Simulation summary

[PET-MAD-S 1.6 (machine-learned potential)] HfSn2Te3S2Se, ultrathin sheet, -1% in-plane biaxial strain: energy difference ΔE with respect to the unstrained lattice = 1.859 meV atom⁻¹, average in-plane stress σ_2D (+ tensile, − compressive) = -0.687 N/m
[PET-OMat-S (machine-learned potential)] TaRuIrCo (space group No. 47), uniaxial [100] strain of -1.6%: energy difference ΔE with respect to the unstrained lattice = 2.297 meV atom⁻¹, axial stress under uniaxial loading (tensile positive) = -3.243 GPa
[PBE+D3(BJ)] α-TiNBr (space group No. 59), -4.5% axial strain along [001] at fixed cross-section: energy difference ΔE with respect to the unstrained lattice = 5.089 meV atom⁻¹, axial stress under uniaxial loading (tensile positive) = -2.094 GPa
[DFT (PBEsol)] Te4Se5 (space group P1), -1.5% biaxial strain in the (100) plane: energy difference ΔE with respect to the unstrained lattice = 2.506 meV atom⁻¹, average in-plane stress (tensile positive) = -0.951 GPa
[DFT (PBE)] ordered WS1.5Se0.5, ultrathin sheet, uniaxial ε = +2% along the shortest lattice translation: energy difference ΔE with respect to the unstrained lattice = 4.477 meV atom⁻¹, uniaxial membrane stress (negative in compression) = 2.448 N/m
[DFT (PBEsol)] ordered MgSi0.5Ge0.5N2 (space group No. 7), (010)-plane biaxial strain: +1.5%: energy difference ΔE with respect to the unstrained lattice = 4.849 meV atom⁻¹, average in-plane stress (tensile positive) = 4.625 GPa
[GFN1-xTB (tight binding)] GeBi4Te7 (space group No. 164), applied [11-20]–[1-100] shear of +4.5%: energy difference ΔE with respect to the unstrained lattice = 4.994 meV atom⁻¹, shear stress σ_s = 1.202 GPa
[DFT (PBE)] ordered In0.6Ga0.4P0.8As0.2 (space group No. 160), +1.5% axial strain along [0001] at fixed cross-section: energy difference ΔE with respect to the unstrained lattice = 2.063 meV atom⁻¹, axial stress under uniaxial loading (tensile positive) = 1.841 GPa
[DFT (LDA)] ordered Ge0.25Si0.75 (space group No. 31), (001)-plane biaxial strain: -1.5%: energy difference ΔE with respect to the unstrained lattice = 4.978 meV atom⁻¹, average in-plane stress (tensile positive) = -2.702 GPa
[PET-OMAD-S (machine-learned potential)] WAsBr, ultrathin sheet, +2% in-plane biaxial strain: energy difference ΔE with respect to the unstrained lattice = 7.718 meV atom⁻¹, average in-plane stress σ_2D (+ tensile, − compressive) = 1.960 N/m
[PET-OMat-S (machine-learned potential)] ordered W0.8Mo0.2 (space group No. 12), (100)-plane biaxial strain: +2.4%: energy difference ΔE with respect to the unstrained lattice = 27.70 meV atom⁻¹, average in-plane stress (tensile positive) = 11.15 GPa
[PET-OMAD-S (machine-learned potential)] MgPd6Au (space group P4/mmm), +4.5% biaxial strain in the (110) plane, other dimensions held: energy difference ΔE with respect to the unstrained lattice = 60.90 meV atom⁻¹, average in-plane stress (tensile positive) = 12.80 GPa